Calculated properties

[PET-MAD-S 1.6 (machine-learned potential)] Hf2MoSiC4 [P3m1], P3m1 order with 20% unlike pairs: energy measured from that of the P3m1 ordering with an unlike-pair fraction of 40% = -4.963 meV per atom